1. rutile titania, Tc dopant on a Ti site (TcTi), charge -1, spin 1, about D2h symmetry, nucleus: Tc with 6 O at 2.00 to 2.05 Å, part of the defect and with the most spin: PBEsol on HSE06 geometries net unpaired spin inside the atomic Voronoi polyhedron 1.470 electrons